Ca₃WO₆ (tricalcium tungstate) (space group R-3, #148)
functional: DFT (r2SCAN)
density: 4.79 g/cm³
energy above competing phases: -54 meV/atom
cohesive energy: 6.19 eV/atom

lanthanum palladium silicide (La₂PdSi₃) (space group P6/mmm, #191)
functional: DFT (r2SCAN)
density: 5.89 g/cm³
energy above competing phases: -82 meV/atom
cohesive energy: 5.31 eV/atom
states at Fermi level: 0.52 per eV per atom

Rb2K7Cl11 (space group P-1)
functional: r²SCAN+rVV10
magnetic moment: 0.00 μB/atom

fluorite-type NbH2 (space group Fm-3m)
functional: derived from r²SCAN and from the RPA on formation and cohesion (on PBE's orbitals)
correction by the RPA to the formation energy: 0.06 eV per atom

thallium cadmium tin selenide (Tl₂CdSnSe₄) (space group I-42m, #121)
functional: r²SCAN+rVV10
formation energy: -0.56 eV/atom

LiGaS₂ (lithium gallium disulfide) (space group P3₁21, #152)
functional: r²SCAN+rVV10
formation energy: -1.10 eV/atom

Lu₂ScTl₃ intermetallic (space group Cmmm, #65)
functional: DFT (r2SCAN)
magnetic moment: 0.00 μB/atom

thallium platinum fluoride (Tl₂PtF₆) (space group P-3m1, #164)
functional: hybrid DFT (HSE06)
formation energy: -1.75 eV/atom